Computed values

crystal	space group	system	theory	remark	result	observed
W4SSe7	P3m1	neutral vacant Se site (site 2 of 7), 36-atom cell, chemical potentials of the pure elements	PBE+D3(BJ)	-	defect formation energy 3.18 eV	-
W2Mo3C5	P-6m2	neutral W vacancy, 40-atom cell	PBE	-	near-Fermi-level density of states (DOS, window half-width ≈ 0.4 eV) 0.254 states/eV per atom	-
Zr2CN	P4/mmm	neutral C interstitial, 32-atom cell, from the pure elements	PBE	doubtful: it includes the strain energy of another functional's geometry	defect formation energy 4.41 eV	-
PbHgSe2	R3m	sheet, 3 monolayers	r2SCAN+D3(BJ)	doubtful	valence band maximum below the vacuum level 6.09 eV	-
rock-salt SnP	Fm-3m	-	r2SCAN	-	a 5.551 angstrom	a = 5.536 Å (NaCl type)
CuGaS2	Cm	under -1% of biaxial strain in the (10-10) plane	LDA	-	near-Fermi-level density of states (DOS, window half-width ≈ 0.4 eV) 0.191 states/eV per atom	-
Hf2ZrS3Se3	Cm	-	HSE06@PBE	-	calculated smallest valence-to-conduction band gap at the same k-point 1.573 eV	-
cubic CaF2	-	neutral vacant Ca site, simulation box of 24 atoms	optB88-vdW	-	total magnetic moment per cell 2 Bohr magnetons; largest local spin magnetic moment μ_spin 0.192 Bohr magnetons	-